Computed values

Task: estimate the HSE result for BrCsO4 (#141) (remark: doubtful).
Answer: hole mass (harmonic mean over directions) 5.025 m_e

Q: What does HSE give for the (100) CaNiSb2 surface (#129) (film 8.6 angstroms in thickness) (remark: doubtful)?
A: The density of states within about 0.2 eV of the Fermi level is 0.217 states/eV per atom.

Q: What does MS-PBEl give for palladium at the silicon position (Pd_Si) in B20 nickel monosilicide (1/16 substitution)?
A: The density of states within about 0.4 eV of the Fermi level is 0.311 states/eV per atom.

Q: What does r²SCAN give for potassium at the strontium position (K_Sr) in O6SrTa3 (#160) (1/5 substitution)?
A: The density of states within about 0.4 eV of the Fermi level is 0.382 states/eV per atom.

Q: What does HISS give for S8SnTaTi2 (#12)?
A: The density of states within about 0.4 eV of the Fermi level is 0.245 states/eV per atom.

Task: estimate the r2SCAN+D3(BJ) result for the (100) Ag2Cl3Rb surface (#71) (film 8.5 angstroms in thickness).
Answer: theoretical band gap 2.19 eV

Task: estimate the GGA-PBEsol result for Ba5Mg4Ga (P4/mmm).
Answer: volume 37.5 Å³ per atom

Task: estimate the r²SCAN result for manganese at the iron position (Mn_Fe) in FeIr3 (#221) (1/8 substitution).
Answer: density of states within about 0.4 eV of the Fermi level 0.891 states/eV per atom, spin polarisation near the Fermi level 29.35 %, net spin moment of the cell 28 μB and largest spin moment on one atom 3.428 μB

Task: estimate the r2SCAN+rVV10 result for Fe4CoAl (P4/mmm).
Answer: net moment 2.02 μB per atom

Q: What does HSE give for Ga3RhSr (#107)?
A: The theoretical band gap is 0.00 eV.

Q: What does PBEsol+DMFT give for a (100) film of CCaFe (roughly 12 angstroms thick, using the ordered phase's crystallographic axes)?
A: The largest lasting moment of a d shell in the paramagnet is 0.276 μB, the largest instantaneous moment of a d shell is 1.755 μB and the mass enhancement of the quasiparticles is 1.190.

Q: What does HSE give for selenium at the phosphorus position (Se_P) in AsB5N3P (#44) (1/5 substitution) (remark: doubtful: the k-mesh, or the interpolation on it, may be too coarse)?
A: The theoretical widest gap near the Fermi level is 1.029 eV.

Q: What does HISS give for the (11-20) surface of YZnAsO (R-3m) (7.8 Å film)?
A: The electron affinity is 2.57 eV.

Task: estimate the optB86b-vdW result for neutral platinum on the gold site (Pt_Au) in Au2Pt (#139) (supercell of 27 atoms, under platinum-rich conditions) (remark: doubtful: it includes the strain energy of another functional's geometry).
Answer: defect formation energy 0.11 eV

Task: estimate the HSE result for a neutral zinc vacancy (V_Zn) (site 2 of 3) in Mg4ScZn5 (#123) (vs. pure elements, 40 atoms/cell) (remark: doubtful: it includes the strain energy of another functional's geometry).
Answer: defect formation energy 0.99 eV

Task: estimate the TASK result for neutral cesium on the strontium site (Cs_Sr) in AsCs2SbSr2 (#99) (24 atoms/cell).
Answer: net spin moment of the cell 0.991 μB and largest spin moment on one atom 0.144 μB